{"compound": "monoclinic Li8Ge2TeSe7", "space_group": "Pm", "method": "r²SCAN+rVV10", "volume [Å³/atom]": 23.1}
{"compound": "trigonal MgSiN", "space_group": "P-3m1", "method": "DFT-r2SCAN", "formation energy [eV/atom]": -0.73}